Computed values

Ga$_{8}$Se$_{5}$S$_{3}$ in P3m1, #156 by r2SCAN+D3(BJ) (remark: doubtful: it includes the strain energy of another functional's geometry) -> E$_{form}$ -0.73 eV atom⁻¹
Al$_{2}$PAs in Cm, #8 by PW91 (remark: doubtful: it includes the strain energy of another functional's geometry) -> E$_{form}$ -0.60 eV atom⁻¹